When an isolated pair of neutral Hf and Bi atoms (lowest electronic state found, classical scattering by the repulsive part of the potential, by centre-of-mass energy) is calculated with scalar-relativistic r²SCAN (remark: not checked against measurements), the momentum-transfer cross section (at 100 eV) is 6.05 Å², the momentum-transfer cross section (at 300 eV) is 3.92 Å², the momentum-transfer cross section (at 1000 eV) is 2.29 Å² and the momentum-transfer cross section (at 3000 eV) is 1.33 Å². When an isolated pair of neutral Br and Te atoms (lowest electronic state found, classical scattering by the repulsive part of the potential, by centre-of-mass energy) is calculated with scalar-relativistic LDA (remark: not checked against measurements), the momentum-transfer cross section (at 100 eV) is 5.16 Å², the momentum-transfer cross section (at 300 eV) is 3.22 Å², the momentum-transfer cross section (at 1000 eV) is 1.78 Å² and the momentum-transfer cross section (at 3000 eV) is 0.930 Å². We ran scalar-relativistic LDA on an isolated neutral Ar–Ga atom pair (classical trajectories on the repulsive branch of the lowest potential curve found, at the stated c.m. energy) (remark: not checked against measurements) and found that its momentum-transfer cross section (at 100 eV) is 3.54 Å², its momentum-transfer cross section (at 300 eV) is 2.01 Å², its momentum-transfer cross section (at 1000 eV) is 1.03 Å² and its momentum-transfer cross section (at 3000 eV) is 0.499 Å². We ran scalar-relativistic CCSD(T) on an isolated pair of neutral S and Ag atoms (lowest electronic state found, classical scattering by the repulsive part of the potential, by centre-of-mass energy) (remark: not checked against measurements) and found that its momentum-transfer cross section (at 100 eV) is 3.74 Å², its momentum-transfer cross section (at 300 eV) is 2.35 Å², its momentum-transfer cross section (at 1000 eV) is 1.25 Å² and its momentum-transfer cross section (at 3000 eV) is 0.605 Å². We ran scalar-relativistic PBE0 on an isolated neutral Os–Au atom pair (classical trajectories on the repulsive branch of the lowest potential curve found, at the stated c.m. energy) (remark: not checked against measurements) and found that its momentum-transfer cross section (at 100 eV) is 5.55 Å², its momentum-transfer cross section (at 300 eV) is 3.73 Å², its momentum-transfer cross section (at 1000 eV) is 2.26 Å² and its momentum-transfer cross section (at 3000 eV) is 1.33 Å². When an isolated neutral Nb–Bi atom pair (classical trajectories on the repulsive branch of the lowest potential curve found, at the stated c.m. energy) is calculated with scalar-relativistic MP2 (remark: not checked against measurements; less sure, as one determinant describes the pair poorly), the momentum-transfer cross section (at 100 eV) is 5.88 Å², the momentum-transfer cross section (at 300 eV) is 3.72 Å², the momentum-transfer cross section (at 1000 eV) is 2.11 Å² and the momentum-transfer cross section (at 3000 eV) is 1.17 Å². When an isolated pair of neutral Rb and Y atoms (lowest electronic state found, classical scattering by the repulsive part of the potential, by centre-of-mass energy) is calculated with scalar-relativistic Hartree-Fock (remark: not checked against measurements), the momentum-transfer cross section (at 100 eV) is 5.39 Å², the momentum-transfer cross section (at 300 eV) is 3.16 Å², the momentum-transfer cross section (at 1000 eV) is 1.60 Å² and the momentum-transfer cross section (at 3000 eV) is 0.832 Å². We ran scalar-relativistic ωB97M-V on an isolated neutral Ne–Se atom pair (classical trajectories on the repulsive branch of the lowest potential curve found, at the stated c.m. energy) (remark: not checked against measurements) and found that its momentum-transfer cross section (at 100 eV) is 2.76 Å², its momentum-transfer cross section (at 300 eV) is 1.67 Å², its momentum-transfer cross section (at 1000 eV) is 0.809 Å² and its momentum-transfer cross section (at 3000 eV) is 0.365 Å².